{"compound": "IrS2O8", "space_group": "C2/m", "method": "r2SCAN+rVV10", "field gradient Vzz (S) [×10²¹ V/m²]": -6.46, "field gradient's asymmetry (S)": 0.01, "quadrupole coupling size (S) [MHz]": 10.8, "highest NQR line (S) [MHz]": 5.42}
{"compound": "C14H12ClNO3S", "space_group": "P-1", "method": "r2SCAN+rVV10", "field gradient Vzz (N) [×10²¹ V/m²]": -8.49, "field gradient's asymmetry (N)": 0.44, "quadrupole coupling size (N) [MHz]": 4.19, "highest NQR line (N) [MHz]": 3.61, "field gradient Vzz (S) [×10²¹ V/m²]": 5.70, "field gradient's asymmetry (S)": 0.15}
{"compound": "RbYbFeSe3", "space_group": "Cmcm", "method": "r2SCAN+rVV10", "field gradient Vzz (Rb) [×10²¹ V/m²]": 1.75, "field gradient's asymmetry (Rb)": 0.72, "quadrupole coupling size (Rb) [MHz]": 5.65, "highest NQR line (Rb) [MHz]": 3.06, "field gradient Vzz (Fe) [×10²¹ V/m²]": -6.79, "field gradient's asymmetry (Fe)": 0.44}
{"compound": "Al2SrBaGe2", "space_group": "P-3m1", "method": "r²SCAN", "field gradient Vzz (Ba) [×10²¹ V/m²]": -1.18, "field gradient's asymmetry (Ba)": 0.00, "quadrupole coupling size (Ba) [MHz]": 6.75, "highest NQR line (Ba) [MHz]": 3.37, "field gradient Vzz (Sr) [×10²¹ V/m²]": 0.66, "field gradient's asymmetry (Sr)": 0.00}
{"compound": "Co2TbB2", "space_group": "I4/mmm", "method": "r²SCAN", "field gradient Vzz (Co) [×10²¹ V/m²]": 1.38, "field gradient's asymmetry (Co)": 0.00, "quadrupole coupling size (Co) [MHz]": 14.0, "highest NQR line (Co) [MHz]": 3.01, "field gradient Vzz (B) [×10²¹ V/m²]": 0.98, "field gradient's asymmetry (B)": 0.00}
{"compound": "GaInMg", "space_group": "P-62m", "method": "r²SCAN", "field gradient Vzz (Mg) [×10²¹ V/m²]": 0.52, "field gradient's asymmetry (Mg)": 0.43, "quadrupole coupling size (Mg) [MHz]": 2.51, "highest NQR line (Mg) [MHz]": 0.729, "field gradient Vzz (In) [×10²¹ V/m²]": 3.54, "field gradient's asymmetry (In)": 0.72}
{"compound": "SrFeHf2N4", "space_group": "Cmcm", "method": "r²SCAN", "field gradient Vzz (Hf) [×10²¹ V/m²]": 5.99, "field gradient's asymmetry (Hf)": 0.91, "quadrupole coupling size (Hf) [MHz]": 488, "highest NQR line (Hf) [MHz]": 95.2}
{"compound": "C20H18N8NiS4", "space_group": "P-1", "method": "r2SCAN+rVV10", "field gradient Vzz (Ni) [×10²¹ V/m²]": -15.2, "field gradient's asymmetry (Ni)": 0.62, "quadrupole coupling size (Ni) [MHz]": 59.4, "highest NQR line (Ni) [MHz]": 31.5}
{"compound": "Bi2Mn2Ba", "space_group": "I4/mmm", "method": "r2SCAN+rVV10", "field gradient Vzz (Ba) [×10²¹ V/m²]": -0.98, "field gradient's asymmetry (Ba)": 0.00, "quadrupole coupling size (Ba) [MHz]": 5.56, "highest NQR line (Ba) [MHz]": 2.78, "field gradient Vzz (Mn) [×10²¹ V/m²]": 1.40, "field gradient's asymmetry (Mn)": 0.00}
{"compound": "SnGa2Au8", "space_group": "C2/m", "method": "r²SCAN", "field gradient Vzz (Ga) [×10²¹ V/m²]": -4.97, "field gradient's asymmetry (Ga)": 0.57, "quadrupole coupling size (Ga) [MHz]": 20.5, "highest NQR line (Ga) [MHz]": 10.8, "field gradient Vzz (Sn) [×10²¹ V/m²]": 12.8, "field gradient's asymmetry (Sn)": 0.53}
{"compound": "BaSrAl4", "space_group": "Imm2", "method": "r²SCAN", "field gradient Vzz (Ba) [×10²¹ V/m²]": 10.2, "field gradient's asymmetry (Ba)": 0.38, "quadrupole coupling size (Ba) [MHz]": 58.4, "highest NQR line (Ba) [MHz]": 29.9, "field gradient Vzz (Sr) [×10²¹ V/m²]": 3.83, "field gradient's asymmetry (Sr)": 0.42}
{"compound": "PuRbGeSe3", "space_group": "P21/m", "method": "r2SCAN+rVV10", "field gradient Vzz (Rb) [×10²¹ V/m²]": -2.69, "field gradient's asymmetry (Rb)": 0.36, "quadrupole coupling size (Rb) [MHz]": 8.68, "highest NQR line (Rb) [MHz]": 4.43, "field gradient Vzz (Ge) [×10²¹ V/m²]": -8.32, "field gradient's asymmetry (Ge)": 0.32}